Calculated properties

Task: estimate the r2SCAN result for an O vacancy with added 2 H near the interface of nitrided SiO2 on the polar faces of 4H-SiC (depth 0.6 Å in the nitrided amorphous SiO2 from interface 2 with the C-face (000-1) 4H-SiC) (remark: one site in one model; its depth differs with its charge; this method missed its lab check).
Answer: Si–H bond length in charge state 0 1.470 Å, Si-H stretch harmonic vibrational frequency in the 0 charge state 2282 cm-1, anharmonic ν(Si-H), q = 0 2215 cm-1, harmonic Si-D stretch wavenumber at charge state 0 1642 cm-1 and anharmonic Si–D stretching-mode wavenumber (q = 0) 1607 cm-1